rhombohedral Hg2Cd2SeTe3 [R3m] | Stillinger-Weber (force field) | bulk modulus B 45 GPa
LaZnPO [R-3m], -4.5% uniaxial strain along [11-20] | HSE06 | calculated VBM–CBM gap 1.70 eV; vs observed: unstrained LaZnPO (phase not stated): optical gap = 1.7 eV (direct allowed; weak absorption tail below 3 eV, assigned with bulk data and calculations, optical absorption)
monoclinic Ga2In2PSbAs2 [Pm] | GGA-PBEsol | enthalpy of formation -0.18 eV/atom
hexagonal AuCaAs [P6_3mc] | r²SCAN (remark: doubtful) | enthalpy of formation -0.99 eV/atom